Within HSE06 ΔSCF on r2SCAN+rVV10 geometries, a surface Al atom (bonded to 3 O, and to N of the adsorbate; 0.3 Å above the adsorbate-free surface's top heavy atom) beside intact adsorbed pyridine on bare α-Al2O3(0001) (coverage 0.73 per nm²) is found to have an Al 2p3/2 BE shift from the substrate signal of -0.47 eV. Within r2SCAN+rVV10, a single Ru adatom on uncoated ZrN(100) (remark: the program warned about an electronic state) is found to have a shortest distance to an Zr atom at the transition state of the lowest-barrier hop of 2.49 Å, a height above the topmost atom of the clean surface at the saddle point of the lowest-barrier hop of 1.86 Å, a Bader partial charge at the lowest-barrier hop's transition state of -0.63 e and an adatom spin moment magnitude (Hirshfeld) at the lowest-barrier hopping saddle point of 1.79 μ_B. The reaction Si-O + HCl → Si-Cl + H-O of one molecule with one Si-O bond in a-SiO2 with OH:Si = 1:6 (Si36O75H6 cell) (a single typical 1.64 Å bond between the attacked Si (bound to 4 O) and the leaving O (bound to 2 Si, bond angle 132°)) was studied in rev-vdW-DF2 on r2SCAN+rVV10 geometries (remark: barely checked against measurements; the glass is a bond-switching model; probably about 0.2 eV too low, to judge by coupled cluster on molecules; the highest of 2 saddles), where its barrier height from the molecule's lowest-energy configuration adjacent to the bond equals 1.94 eV. A (1 0 0) slab of niobium monocarbide (NbC) [Fm-3m] (15.7 Å thick slab, relaxed (1×1) surface cell, cleaved between planes 2.24 Å apart, both surfaces terminated by Nb and C, topmost C atom) was studied in r2SCAN meta-GGA, where its outward relaxation relative to the bulk-terminated position equals 0.01 Å, its in-plane displacement from the bulk position equals 0.00 Å, its q_Bader equals -1.71 e and its minimum C-Nb distance equals 2.248 Å. the gas-phase reaction NbHF4 → NbF4 + H was studied in CCSD(T)//PBE0-D3(BJ) (remark: not checked against measurements), where its bond-breaking enthalpy at 298 K equals 234.7 kJ/mol. Within optB86b-vdW, an antiparallel bilayer of GaSe-type AlS on H-MoTe2 in AbA BaaB stacking (stacking listed bottom to top, anions in uppercase, layers strained to a common in-plane lattice constant) (remark: not checked against measurements) is found to have a potential step (top vacuum minus bottom vacuum) of 37.8 mV, an interlayer shear mode frequency in the rigid-layer approximation of 18.2 cm^-1 and an interlayer breathing frequency ω_LB in the rigid-layer model of 33.9 cm^-1. An O atom (of a hydroxyl; neighbours Zn at 2.05 Å (which has 5 O), In at 2.15 Å (6 O); H at 0.971 Å; 0.97 Å from the defect) at interstitial H (charge -1; as a hydroxyl; nearest metals Zn at 2.7 Å, In at 2.7 Å, Ga at 3.0 Å, Ga at 3.1 Å and In at 3.2 Å) in low-density amorphous structure of InGaZnO4 at 5.24 grams per cubic centimetre was studied in r2SCAN meta-GGA (remark: such values missed their lab check; a learned potential made the glass; metals trap two of the electrons, and in HSE06 such forms are almost never as stable as charge +1; includes a lasting rearrangement of the glass), where its C_Q(¹⁷O) equals -6.27 MHz and its asymmetry parameter of the nuclear quadrupole interaction equals 0.36. Within r2SCAN + T-matrix and Boltzmann transport, F on O's site in monoclinic ZrO2 [P21/c] (threefold O site, charge +1, no free-carrier scattering, 1e20 defects/cm³, averaged over directions) (remark: this method missed its lab check on dopants that give free carriers; the host's anharmonic force constants fit less well than usual) is found to have a phonon thermal conductivity at 300 K with the defect's mass mismatch but unchanged force constants of 10.8 W/(m K). Within r2SCAN+rVV10, bis(ethylcyclopentadienyl)ruthenium adsorbed on a full inhibitor layer of butylphosphonic acid (bound by BuPO3H2 + OH* → PC4H10O3* + H2O; 0.7 per nm²) on methylated amorphous SiO2 (a model of SiOCH), with 2.8 Si-CH3 and 1.4 OH per nm² (1.45 nm² cell) (remark: one patch of a glass that a learned potential made; the slab may have a lower form) is found to have a minimum Ru(molecule)–H(inhibitor) distance of 2.64 Å, a z(Ru, precursor) − z(top heavy atom, undisturbed layer) of 2.4 Å and a net Bader charge on the adsorbed molecule of 0.05 e. gaseous TaFCl (name: chlorofluorotantalum) was studied in ωB97M-V//ωB97X-D3(BJ) (remark: the doublet is spin-contaminated, so the true gap may differ much; a ground state's spin is unsure), where its change in electronic energy from quartet to doublet equals 0.00 eV. A freestanding [111]-oriented nanowire, 0.75 nm in diameter, of tantalum (Ta) [Im-3m] (7 atoms per unit cell) was studied in RPBE on rescaled r2SCAN geometries (remark: this method missed its lab check on elements' work functions), where its electron work function equals 3.64 eV. Within r2SCAN with semicore states, a Zn atom (bonded to 5 O at 1.91 to 2.19 Å) in amorphous In-Ga-Zn oxide (In:Ga:Zn = 1:1:4) (defect-free, quenched sample 3) (remark: such values missed their lab check; a learned potential made the glass) is found to have a ⁶⁷Zn quadrupole coupling C_Q (eQV_zz/h) of -14.7 MHz. Within HSE06-D3(BJ)//r2SCAN+rVV10, the reaction O-H* + HfCl4 → O-HfCl3* + HCl at a full inhibitor layer of bis(dimethylamino)dimethylsilane (bound by SiMe2(NMe2)2 + H* → SiC4H12N* + C2H7N; 1.4 per nm²) on Cu2O(100) with a bridging OH density of 5.6 nm⁻², as a model of the native oxide on Cu (surface cell area 1.43 nm²) (remark: not checked against measurements) is found to have a transition-state energy relative to the separated reactants of -0.57 eV, an activation energy from the adsorbed state of 1.13 eV, a ΔE_TS, inhibited minus uninhibited surface, each at its best site of 0.36 eV, an adsorbed-product state energy with respect to the isolated reactants of -0.72 eV and a ΔE_rxn (separated reactants → separated products) of -0.66 eV. An interstitial Li atom in bixbyite indium(III) oxide [Ia-3] (in the q = +1 charge state) was studied in HSE06 hybrid DFT, where its Li self-force constant along the softest principal axis equals 4.0 eV/Å², its middle eigenvalue of the on-site force-constant matrix of Li equals 8.1 eV/Å² and its on-site force constant of Li along the stiffest direction equals 10.1 eV/Å². A surface Hf atom (bonded to 7 O; 1.8 Å below the adsorbate-free surface's top heavy atom) beside reacted EtCOOH (split into C3H5O2 (on Hf) and H (on O)) on hydroxylated monoclinic HfO2(-111) surface (2.3 terminal OH/nm², 2.3 bridging OH/nm²) (adsorbate coverage of 0.76 per nm²) was studied in r2SCAN ΔSCF on r2SCAN+rVV10 geometries (remark: its lab check passed, but had no case like this; its calibration, in a metal, may not carry over; other products may be lower; less sure for a transition metal in a compound), where its binding energy E_b of the hafnium 4f7/2 level with respect to the vacuum level of the surface without adsorbates (calibrated to one measured line) equals 21.49 eV. Within harmonic transition-state theory on optB88-vdW//rev-vdW-DF2, the loss of one Cl atom from adsorbed AlClF2 to the Al/Co-terminated CoAl(110) surface, leaving AlF2* and Cl* (remark: the same calculation in rev-vdW-DF2 missed its lab check on barriers) is found to have a decadic logarithm of the forward rate coefficient in s⁻¹ at 200 °C of 11.7, a decadic logarithm of the forward rate coefficient in s⁻¹ at 300 °C of 11.9, a decadic logarithm of the forward rate coefficient in s⁻¹ at 400 °C of 12.0, a log10(k_rev/s⁻¹) at 300 °C, per site at unit coverages of 10.2 and a log10 of the reactive sticking coefficient at 300 °C of 0.0.